4H-carborundum in P6$_3$mc, hexagonal, Cu substitutional on Si, 4H polytype, neutral defect on the hexagonal Si site with 3 unpaired electrons / HSE06 (partly with r2SCAN force constants) + T-matrix (remark: not checked against measurements; leaves out scattering by the defect's spin or reorientation; from a small supercell, whose images affect the defect strongly) / frequency of resonant phonon scattering 5.2 THz